First-principles data

crystal; case; theory; remark; ΔH(298 K) relative to separated reactants [kJ/mol]
the product complex of the gas-phase ligand exchange MoOF4 + SiH2Cl2 → MoOClF3 + SiH2ClF; singlet; PBE0-D3(BJ)//ωB97X-D3(BJ); not checked against measurements; -48.9
intermediate in the Ir(SiH3)(CO)3 + CH3CHCH2 channel of the gas-phase Ir(CH2CHCH2)(CO)3 + SiH4 reaction; singlet, with only the breaking Ir–C and forming Ir–Si bonds present among the reacting bonds; r2SCAN-D4//ωB97X-D3(BJ); not checked against measurements; -32.1